{"compound": "cubic WNi", "space_group": "Pm-3m", "method": "PBEsol", "density of electronic states g(E) within roughly 0.2 eV on either side of the Fermi level [states/eV per atom]": 1.402, "Fermi-surface average of v_F [10⁵ m/s]": 3.278}
{"compound": "alpha-KrF2", "space_group": "I4/mmm", "method": "rev-vdW-DF2", "theoretical direct band gap [eV]": 2.841}
{"compound": "rhombohedral magnesium aluminate (MgAl₂O₄)", "space_group": "R3m", "system": "-3.6% uniaxial strain along [11-20], other dimensions held", "method": "r2SCAN", "remark": "doubtful", "harmonic average of the effective mass of holes over crystal directions [m_e]": 1.812}
{"compound": "triclinic C₂F₆Hg₂O₆S₂", "space_group": "P-1", "system": "at 1.5 GPa", "method": "LDA", "remark": "doubtful", "electron band mass [m_e]": 3.99}